Computed values

| Formula | Space group | System | Functional | Remark | Result | experimental value |
|---|---|---|---|---|---|---|
| tetragonal WO3 | P4/ncc | Hf substituting for W, 1 in 8 | CAM-B3LYP | - | calculated largest eigenvalue gap in the neighborhood of the Fermi level 2.173 eV; calculated energy gap between occupied and unoccupied states 0.000 eV | undoped WO3 (P21/c): band gap 2.7 eV |
| TaRuGe | P-6m2 | - | hybrid DFT (HSE06) | - | calculated energy gap 0.00 eV | - |
| PbCdSnS3 | P3m1 | (11-20) surface, 6.0 Å film | r2SCAN+rVV10 | - | calculated smallest direct gap 0.694 eV | - |
| La₂NaO₆Ru | #14 | magnesium atom occupying a sodium lattice site, substitution level 1/4 | r2SCAN+D3(BJ)-ATM | not the ground state | ΔE_sub -2.05 eV | - |
| Au₆BiIn₅ | #155 | - | hybrid DFT (HSE06) | doubtful | mixing energy relative to AuBi and AuIn in the P63/mmc structure -4.372 meV/atom | - |
| AuO₄P | #82 | - | hybrid DFT (HSE06) | - | volume per atom 12.7 Å³ per atom | - |
| ordered ZnS₀.₈Te₀.₂ (100) surface | #82 | 4.3 Å thick layer | r2SCAN+D3(BJ) | - | ionization energy 5.98 eV | - |
| ordered ScTa₀.₅Nb₀.₅Pd₆ | #139 | - | SevenNet-0 (machine-learned potential) | - | bulk elastic modulus 160 GPa | - |